Simulation summary

Task: estimate the r²SCAN+rVV10 result for Ru2VO7 [P-1].
Answer: formation energy -1.59 eV/atom

Task: estimate the r²SCAN result for the L21 Co2MnAl (210) surface.
Answer: work function 4.34 eV

Task: estimate the r²SCAN result for Co2ZnSi [P-6m2].
Answer: largest atomic moment 1.06 μB, magnetisation 0.00 T, size of the spin polarisation at Fermi level 0.00 % and lead of parallel spins over the best other order -11 meV per magnetic atom

Task: estimate the r²SCAN result for triclinic RaLa2Y2Sc2HfO12 [P1, #1].
Answer: formation energy -3.71 eV/atom

Q: What does r²SCAN, quasi-harmonic to first order give for Th3P2N2 [R-3m]?
A: The mean linear thermal expansion at 300 K by r2SCAN is 6.5 10⁻⁶/K, the mean linear thermal expansion from 300 to 1000 K by r2SCAN is 7.1 10⁻⁶/K, the mean Grüneisen parameter at 300 K by r2SCAN is 1.33 and the thermal pressure coefficient at 300 K by r2SCAN is 2.23 MPa/K.

Q: What does r²SCAN give for Zn2Al2O5 [P21]?
A: The formation energy is -2.54 eV/atom.

Task: estimate the r²SCANh result for PtTiO4 [Cmmm].
Answer: formation energy -1.98 eV/atom

Task: estimate the r²SCAN+rVV10 result for triclinic La2Sn2O5 [P-1, #2].
Answer: volume 18.3 Å³/atom

Task: estimate the r²SCAN+U result for rhombohedral FeVO3 [R3c, #161].
Answer: formation energy -2.10 eV/atom

Task: estimate the PET-OMat, harmonic, on a structure that the potential relaxed and DFT didn't result for triclinic CuTaF8 [P-1, #2].
Answer: lowest optical phonon at Γ (negative if imaginary) by a learned potential 40 cm⁻¹, highest phonon at Γ without the LO shift by a learned potential 720 cm⁻¹, lowest phonon among the waves that double the cell (negative if imaginary) by a learned potential 13 cm⁻¹ and top of the phonon spectrum by a learned potential 720 cm⁻¹

Q: What does r²SCAN give for the (013) surface of WNiB [Pnma] (no spin)?
A: The surface energy is 3.35 J/m2.

Q: What does HSE give for monoclinic Ge2ON2 [C2/c, #15]?
A: The theoretical band gap is 3.95 eV.